Simulation summary

Q: What does r²SCAN give for CuCrHfS4 (P2/m, no. 10)?
A: The nearest neighbours (Cu–S) is 2.18 Å, the nearest neighbours (Cr–S) is 2.42 Å and the nearest neighbours (Hf–S) is 2.53 Å.

Q: What does r²SCAN give for Sc5MgAu6 (Immm, no. 71)?
A: The nearest neighbours (Sc–Au) is 2.88 Å and the nearest neighbours (Mg–Au) is 2.95 Å.

Task: estimate the r²SCAN result for CaNpTiO6 (P-31c, no. 163).
Answer: sizes of spin moments (with spin-orbit coupling, Np) 0.93 μB and net spin moment (with spin-orbit coupling) 0.94 μB per formula unit

Q: What does r²SCAN give for YRhAl2 (Cmcm, no. 63)?
A: The unscreened plasma energy of free electrons is 4.23 eV, the least unscreened plasma energy over polarisations is 3.68 eV, the lowest plasmon is 15.00 eV, the plasmonic quality −ε1/ε2 at 633 nm is 0.23, the sunlight absorbed by an opaque piece is 42 % and the daylight through a 10 nm film is 32 %.

Task: estimate the r2SCAN + SOC result for Nb3CoN (Cmcm, no. 63).
Answer: orbital moments (spins along a, Co) 0.068 μB and orbital moments (spins along b, Co) 0.066 μB

Task: estimate the r²SCAN result for LiMgAlH6 (P42nm).
Answer: quadrupole coupling size (Mg) 2.80 MHz, highest NQR line (Mg) 0.780 MHz, field gradient Vzz (Al) -0.66 ×10²¹ V/m², field gradient's asymmetry (Al) 0.38, quadrupole coupling size (Al) 2.34 MHz and highest NQR line (Al) 0.682 MHz

Task: estimate the r²SCAN result for LaSc2MgPt2 (P-3m1, no. 164).
Answer: mean Bader basin volume (La) 23.9 Å³, mean Bader basin volume (Sc) 12.2 Å³, mean Bader basin volume (Mg) 7.2 Å³ and mean Bader basin volume (Pt) 38.3 Å³

Q: What does r²SCAN give for A15 Cr3Ir?
A: The states at the Fermi level is 0.94 per eV per atom.

Q: What does r²SCAN give for ordered Hf1.5Zr0.5Ru (P4/mmm, no. 123)?
A: The interband ε2 (0.5 eV) is 45, the interband ε2 (0.75 eV) is 42, the interband ε2 (1 eV) is 28, the interband ε2 (1.25 eV) is 30, the interband ε2 (1.5 eV) is 33 and the interband ε2 (2 eV) is 24.

Task: estimate the r²SCAN result for SrAg2SiSe2S2 (C2, no. 5).
Answer: shear modulus 17.0 GPa, Young's modulus 45.4 GPa, Poisson ratio 0.33, density 4.87 g/cm³, hydrostatic bulk modulus 42.9 GPa and universal anisotropy index 0.62

Q: What does r²SCAN give for TiFe6Si6 (P6/mmm)?
A: The magnetic moment is 0.0 μB per atom.

Task: estimate the r²SCAN result for SrLaMgNbO6 (I-4).
Answer: density 5.79 g/cm³

Task: estimate the r²SCAN result for ZrMn10Si2 (P21, no. 4).
Answer: states at the Fermi level 0.62 per eV per atom

Task: estimate the r2SCAN+rVV10 result for Ba4BiS2 (Cmcm, no. 63).
Answer: electrons outside the atoms per formula unit 0.18

Q: What does HSE give for C16H23N3O5 (P1, no. 1)?
A: The calculated band gap is 3.6 eV.

Q: What does r2SCAN+U give for Ba3CoRu2O9 (Cmcm, no. 63)?
A: The largest spin moment within a sphere is 2.62 μB.

Task: estimate the r²SCAN result for Ni15ZnGe4 (P4/mmm).
Answer: states at the Fermi level 0.54 per eV per atom

Task: estimate the r2SCAN+U result for CaLa7Mn8O24 (Pm-3m, no. 221).
Answer: calculated whole band gap of the insulating spin 3.82 eV

Task: estimate the r2SCAN+rVV10 result for C14H11Br2Cu2N5 (P-1, no. 2).
Answer: electrons per atom (filled shells, H 1s) 0.6, band centre from the valence band top (filled shells, H 1s) -7.58 eV, electrons per atom (filled shells, Br 4p) 5.6 and band centre from the valence band top (filled shells, Br 4p) -3.55 eV

Q: What does r²SCAN give for Mg5NiAg6 (Immm, no. 71)?
A: The volume is 17 Å³ per atom.

Task: estimate the r2SCAN+rVV10 result for C14H12N2O5 (P-1).
Answer: energy above hull 266 meV/atom, cohesive energy 5.11 eV/atom and density 1.56 g/cm³

Q: What does r²SCAN give for ScRu2Ga (P4/mmm, no. 123)?
A: The colour CIELAB (L*) is 65, the colour CIELAB (a*) is 8, the colour CIELAB (b*) is -8 and the colour CIELAB (C*) is 11.

Task: estimate the r²SCAN result for CoPt12In3 (P4/mmm, no. 123).
Answer: resistivity times mean free path along worst axis 16.9 ×10⁻¹⁶ Ω m² and spin polarisation of current 11 %

Q: What does r²SCAN give for Na4Sc3CrSe8 (R-3m, no. 166)?
A: The nearest neighbours (Cr–Se) is 2.62 Å, the nearest neighbours (Sc–Se) is 2.71 Å and the nearest neighbours (Na–Se) is 2.95 Å.